Calculated properties

tetragonal MnInAlS4 in I-4 / derived from Berry phases for the Born charges (r²SCAN) / average transverse effective charge of indium 2.84 e